Calculated properties

BaLaGaS4 (space group P21/m, #11), p-type transport | r²SCAN + spin-orbit coupling | maximum PF/τ at 300 K: 9.9 ×10¹⁰ W/(m K² s) | maximum PF/τ at 600 K: 21 ×10¹⁰ W/(m K² s) | maximum PF/τ at 900 K: 30 ×10¹⁰ W/(m K² s)
Cu2CdSiS4 (space group Pmn21, #31), p-type transport | r²SCAN + spin-orbit coupling | maximum PF/τ at 300 K with a Seebeck coefficient of at least 100 μV/K in magnitude: 8.7 ×10¹⁰ W/(m K² s)
monoclinic magnesium tungsten oxide, mobile electrons | r²SCAN + spin-orbit coupling | maximum PF/τ at 300 K: 8.5 ×10¹⁰ W/(m K² s) | maximum PF/τ at 600 K: 18 ×10¹⁰ W/(m K² s) | maximum PF/τ at 900 K: 21 ×10¹⁰ W/(m K² s)
NdRuAsO (space group P4/nmm, #129), p-type transport | r²SCAN + spin-orbit coupling (remark: The undoped crystal's own electrons and holes change the coefficient by 10 μV/K or more up to 10²¹ per cm³ at 300 K, up to 10²¹ at 600 K and up to 10²¹ at 900 K, and the second set's often at heavier doping and lower temperature too. Those values hang on the overlap, and on giving electrons and holes the same relaxation time. r2SCAN can close a real gap. In the DFT code and without spin-orbit coupling, HSE06 gives these bands no gap) | maximum PF/τ at 300 K: 0.12 ×10¹⁰ W/(m K² s) | maximum PF/τ at 600 K: 0.18 ×10¹⁰ W/(m K² s) | maximum PF/τ at 900 K: 0.32 ×10¹⁰ W/(m K² s)
gamma-Ca2SiO4 (space group Pnma), holes | HSE06 + spin-orbit coupling | maximum PF/τ at 300 K: 10 ×10¹⁰ W/(m K² s) | maximum PF/τ at 600 K: 15 ×10¹⁰ W/(m K² s) | maximum PF/τ at 900 K: 17 ×10¹⁰ W/(m K² s)
GaAlTe3 (space group Cc), electrons | r²SCAN + spin-orbit coupling (remark: The undoped crystal's own electrons and holes change the coefficient by 10 μV/K or more up to 10¹⁸ per cm³ at 900 K, and the second set's often at heavier doping and lower temperature too. Those values hang on the gap, and on giving electrons and holes the same relaxation time. r2SCAN usually makes a gap too narrow. HSE06 gives these bands a gap of 1.23 eV) | maximum PF/τ at 300 K: 4.3 ×10¹⁰ W/(m K² s) | maximum PF/τ at 600 K: 15 ×10¹⁰ W/(m K² s) | maximum PF/τ at 900 K: 31 ×10¹⁰ W/(m K² s)
AuP (space group Imma, #74), mobile electrons | HSE06 + spin-orbit coupling | maximum PF/τ at 300 K: 5.5 ×10¹⁰ W/(m K² s) | maximum PF/τ at 600 K: 24 ×10¹⁰ W/(m K² s) | maximum PF/τ at 900 K: 54 ×10¹⁰ W/(m K² s)
valentinite (antimony(III) oxide), mobile electrons | r²SCAN + spin-orbit coupling | maximum PF/τ at 300 K: 6.1 ×10¹⁰ W/(m K² s) | maximum PF/τ at 600 K: 16 ×10¹⁰ W/(m K² s) | maximum PF/τ at 900 K: 29 ×10¹⁰ W/(m K² s)
Cu2BeSiSe4 (space group I-42m, #121), p-type transport | HSE06 + spin-orbit coupling | maximum PF/τ at 300 K: 8.1 ×10¹⁰ W/(m K² s) | maximum PF/τ at 600 K: 31 ×10¹⁰ W/(m K² s) | maximum PF/τ at 900 K: 59 ×10¹⁰ W/(m K² s)
LaMg2TaN4 (space group Pmn21, #31), mobile electrons | r²SCAN + spin-orbit coupling | maximum PF/τ at 300 K: 3.2 ×10¹⁰ W/(m K² s) | maximum PF/τ at 600 K: 8.5 ×10¹⁰ W/(m K² s) | maximum PF/τ at 900 K: 17 ×10¹⁰ W/(m K² s)
BaCaAg2P2 (space group P-3m1, #164), mobile electrons | HSE06 + spin-orbit coupling | maximum PF/τ at 300 K: 14 ×10¹⁰ W/(m K² s) | maximum PF/τ at 600 K: 39 ×10¹⁰ W/(m K² s) | maximum PF/τ at 900 K: 63 ×10¹⁰ W/(m K² s)
GeSi7 (space group P-43m), electrons | HSE06 + spin-orbit coupling | maximum PF/τ at 300 K with a Seebeck coefficient of at least 100 μV/K in magnitude: 6.3 ×10¹⁰ W/(m K² s) | maximum PF/τ at 600 K with a Seebeck coefficient of at least 100 μV/K in magnitude: 28 ×10¹⁰ W/(m K² s)